pyroxene CaZnGe2O6, (11-1) surface; r2SCAN; surface energy 1.0 J/m²